DFT results

Na2Li2NiTeO6 (C2)
functional: r2SCAN+U shifted to the HSE06 gap
onset of direct absorption at 1 per μm: 5.05 eV
calculated onset above band gap: 0.84 eV
onset of direct absorption at 10 per μm: 5.55 eV
direct absorption at 589 nm: 0.00 per μm
efficiency of an ideal solar cell 0.5 μm thick by direct absorption: 0.0 %

C₁₁H₁₂ClNO₃ (P1̄)
functional: r2SCAN+rVV10 shifted to the HSE06 gap
onset of direct absorption at 1 per μm: 3.61 eV
calculated onset above band gap: 0.07 eV
onset of direct absorption at 10 per μm: 3.62 eV
direct absorption at 589 nm: 0.00 per μm
efficiency of an ideal solar cell 0.5 μm thick by direct absorption: 0.8 %

CoF2 (Pnma)
functional: r2SCAN+U shifted to the HSE06 gap
onset of direct absorption at 1 per μm: 5.42 eV
calculated onset above band gap: 0.30 eV
onset of direct absorption at 10 per μm: 7.03 eV
direct absorption at 589 nm: 0.00 per μm
efficiency of an ideal solar cell 0.5 μm thick by direct absorption: 0.0 %

GdB₆O₁₂H₃ (R3c)
functional: r2SCAN shifted to the HSE06 gap
onset of direct absorption at 1 per μm: 7.98 eV
calculated onset above band gap: 0.03 eV
onset of direct absorption at 10 per μm: 10.18 eV
direct absorption at 589 nm: 0.00 per μm
efficiency of an ideal solar cell 0.5 μm thick by direct absorption: 0.0 %

CuSeO4 (C2/c)
functional: r2SCAN shifted to the HSE06 gap
onset of direct absorption at 1 per μm: 4.60 eV
calculated onset above band gap: 0.70 eV
onset of direct absorption at 10 per μm: 4.76 eV
direct absorption at 589 nm: 0.00 per μm
efficiency of an ideal solar cell 0.5 μm thick by direct absorption: 0.0 %

CaCoF5 (Cm)
functional: r2SCAN+U shifted to the HSE06 gap
onset of direct absorption at 1 per μm: 4.38 eV
calculated onset above band gap: 0.05 eV
onset of direct absorption at 10 per μm: 4.47 eV
direct absorption at 589 nm: 0.00 per μm
efficiency of an ideal solar cell 0.5 μm thick by direct absorption: 0.0 %

PbV₂O₁₀P₂ (P2₁/c)
functional: r2SCAN+U shifted to the HSE06 gap
onset of direct absorption at 1 per μm: 3.79 eV
calculated onset above band gap: 0.03 eV
onset of direct absorption at 10 per μm: 5.57 eV
direct absorption at 589 nm: 0.00 per μm
efficiency of an ideal solar cell 0.5 μm thick by direct absorption: 0.3 %

ULaO₄ (R3̄m)
functional: r2SCAN+U shifted to the HSE06 gap
onset of direct absorption at 1 per μm: 3.02 eV
calculated onset above band gap: 0.19 eV
onset of direct absorption at 10 per μm: 4.64 eV
direct absorption at 589 nm: 0.00 per μm
efficiency of an ideal solar cell 0.5 μm thick by direct absorption: 3.6 %

CoNiCl₄ (P2/m)
functional: r2SCAN+U+rVV10 shifted to the HSE06 gap
onset of direct absorption at 1 per μm: 4.50 eV
calculated onset above band gap: 0.35 eV
onset of direct absorption at 10 per μm: 4.70 eV
direct absorption at 589 nm: 0.00 per μm
efficiency of an ideal solar cell 0.5 μm thick by direct absorption: 0.0 %

LaNCl₃ (P1̄)
functional: r2SCAN+rVV10 shifted to the HSE06 gap
onset of direct absorption at 1 per μm: 5.88 eV
calculated onset above band gap: 0.15 eV
onset of direct absorption at 10 per μm: 6.09 eV
direct absorption at 589 nm: 0.00 per μm
efficiency of an ideal solar cell 0.5 μm thick by direct absorption: 0.0 %

AlH₂Cl₃ (Cmcm)
functional: r2SCAN+rVV10 shifted to the HSE06 gap
onset of direct absorption at 1 per μm: 6.28 eV
calculated onset above band gap: 0.55 eV
onset of direct absorption at 10 per μm: 7.86 eV
direct absorption at 589 nm: 0.00 per μm
efficiency of an ideal solar cell 0.5 μm thick by direct absorption: 0.0 %

C₂H₆Br₃InSe (Pnma)
functional: r2SCAN+rVV10 shifted to the HSE06 gap
onset of direct absorption at 1 per μm: 4.29 eV
calculated onset above band gap: 0.01 eV
onset of direct absorption at 10 per μm: 4.48 eV
direct absorption at 589 nm: 0.00 per μm
efficiency of an ideal solar cell 0.5 μm thick by direct absorption: 0.0 %

Be₂FrF₅ (C2)
functional: r2SCAN shifted to the HSE06 gap+SOC
onset of direct absorption at 1 per μm: 8.82 eV
calculated onset above band gap: 0.25 eV
onset of direct absorption at 10 per μm: 9.79 eV
direct absorption at 589 nm: 0.00 per μm
efficiency of an ideal solar cell 0.5 μm thick by direct absorption: 0.0 %

Cs3CaSn2F9 (P-3m1)
functional: r2SCAN shifted to the HSE06 gap
onset of direct absorption at 1 per μm: 4.32 eV
calculated onset above band gap: 0.21 eV
onset of direct absorption at 10 per μm: 4.35 eV
direct absorption at 589 nm: 0.00 per μm
efficiency of an ideal solar cell 0.5 μm thick by direct absorption: 0.0 %

CuCdF5 (P-1)
functional: r2SCAN shifted to the HSE06 gap
onset of direct absorption at 1 per μm: 3.12 eV
calculated onset above band gap: 0.07 eV
onset of direct absorption at 10 per μm: 3.88 eV
direct absorption at 589 nm: 0.00 per μm
efficiency of an ideal solar cell 0.5 μm thick by direct absorption: 3.2 %

ordered K₁.₅Li₀.₅BeH₄ (P3̄m1)
functional: r2SCAN shifted to the HSE06 gap
onset of direct absorption at 1 per μm: 6.24 eV
calculated onset above band gap: 0.51 eV
onset of direct absorption at 10 per μm: 6.59 eV
direct absorption at 589 nm: 0.00 per μm
efficiency of an ideal solar cell 0.5 μm thick by direct absorption: 0.0 %